Computed values

* orthorhombic Ta2Ru3Co3 (space group Pmm2), Fe dopant on a Co site (Fe_Co) (site 1 of 2), 1 out of 12: r²SCAN+rVV10 (remark: doubtful: the cells may be in different spin or electronic states, so their differences needn't come from the stated change) DOS within ~0.4 eV of E_F 0.840 states/eV per atom, M_tot per cell 19.99 Bohr magnetons
* tetragonal ZrIr2Cu (space group P4/mmm): DFT-HSE06 DOS within ~0.4 eV of E_F 0.574 states/eV per atom
* hexagonal TiPdGe (space group P-62m), Sb dopant on a Pd site (Sb_Pd), doped with 16.7% antimony: r²SCAN+SOC DOS within ~0.4 eV of E_F 0.678 states/eV per atom
* monoclinic CuGe2As3 (space group Cm), Se dopant on an As site (Se_As) (next to 2 Cu and 2 Ge), 1 out of 15: DFT-HSE06 DOS within ~0.4 eV of E_F 0.144 states/eV per atom
* rhombohedral VMo4 (space group R-3m), Zr dopant on a vanadium site (Zr_V), 1 out of 7: DFT-r2SCAN DOS within ~0.4 eV of E_F 0.525 states/eV per atom
* trigonal Zr6CoSe2 (space group P31m): mBEEF DOS within ~0.4 eV of E_F 0.664 states/eV per atom
* δ-Pd2Al3, Pb dopant on a Pd site (Pb_Pd), doped with 3.57% lead: DFT-HSE06 DOS within ~0.4 eV of E_F 0.180 states/eV per atom
* hexagonal Nb7C3N4 (space group P-6m2), P dopant on a N site (P_N) (site 2 of 2), doped with 25% phosphorus: WC DOS within ~0.4 eV of E_F 0.504 states/eV per atom